Computed values

Compound & System & Method & Remark & Free-surface segregation energy from a substitutional site in bulk Ir (negative if bound) (solute left where the cleavage finds it) [eV] \\
\hline
F at the Σ5 (310)[001] symmetric tilt grain boundary in fcc Ir & one solute atom per 0.94 nm² & r2SCAN & not checked against measurements; a lower, rearranged form isn't counted & -4.09 \\